DFT results

B₅N₃PAs [Imm2] by GFN1-xTB (tight binding) (remark: doubtful) → directionally averaged hole effective mass (harmonic mean) 0.432 m_e
ordered K₀.₅Na₀.₅InBr₂ [P2/m] by TASK → directionally averaged hole effective mass (harmonic mean) 1.349 m_e
MgPb₂Se₃ [P-3m1], +2.4% equibiaxial strain in (0001) by r2SCAN meta-GGA → directionally averaged hole effective mass (harmonic mean) 0.208 m_e, total energy per atom referenced to zero strain 7.784 meV per atom, average of the two in-plane principal stresses (tension taken as positive) 1.943 GPa
LiBiSSe [R3m] by DFT (PBEsol) (remark: doubtful: two programs disagree under PBEsol) → directionally averaged hole effective mass (harmonic mean) 1.041 m_e
ordered K₀.₅Li₀.₅NbO₃ [R3] by DFT (PBEsol) (remark: doubtful) → directionally averaged hole effective mass (harmonic mean) 2.375 m_e
GaAl₂B₂N₅ [Cm] by r2SCAN meta-GGA (remark: doubtful) → directionally averaged hole effective mass (harmonic mean) 0.808 m_e
Rb₃YCl₆ [R-3] by HLE16 (remark: doubtful) → directionally averaged hole effective mass (harmonic mean) 8.994 m_e
ordered Ga₀.₈Al₀.₂As₀.₄P₀.₆ [Imm2] by DFT (PBEsol) → directionally averaged hole effective mass (harmonic mean) 0.207 m_e, G_Hill 47.64 GPa, Hill-averaged Young's modulus 119.0 GPa, Poisson's ratio (Voigt–Reuss–Hill average) 0.248, hardness (Vickers, empirical estimate) 7.194 GPa
PbMg₅Se₆ [C2/m] by DFT-LDA → directionally averaged hole effective mass (harmonic mean) 0.574 m_e
MgTiRhIn [F-43m] by DFT (PBEsol) → directionally averaged hole effective mass (harmonic mean) 0.936 m_e, G_Hill 39.14 GPa, Hill-averaged Young's modulus 106.8 GPa, C11 151.6 GPa, C12 120.3 GPa
CdSnO₃ [P2₁/m] by r2SCAN meta-GGA (remark: doubtful) → directionally averaged hole effective mass (harmonic mean) 1.010 m_e
RbK4CuO2Te [P4/mmm] by DFT (PBEsol) (remark: doubtful) → directionally averaged hole effective mass (harmonic mean) 2.922 m_e